Calculated properties

- InAg2CuY4 (R-3m): PET-MAD-S 1.6 (machine-learned potential) bulk modulus 63 GPa